Calculations on a pair made of boron on the magnesium site and lithium on the magnesium site (BMg–LiMg) in MgO (magnesium oxide) (charge +1, spin 1/2, about Cs symmetry, nucleus: Li with 6 O at 1.99 to 2.26 Å and 1 B at 2.44 Å, part of the defect, 3.85 Å from the atom with the most spin) with DD-PBE0 on HSE06 geometries (remark: HSE06, which gave the structure, may spread the hole too far) yield an isotropic HFCC of ⁷Li of -0.10 MHz, an axial component b of the ⁷Li hyperfine tensor (A∥ = A_iso + 2b) of 0.48 MHz, a ⁷Li quadrupole coupling constant (QCC) of -0.08 MHz and a N↑ − N↓ in the atom's Voronoi cell of 0.000 electrons.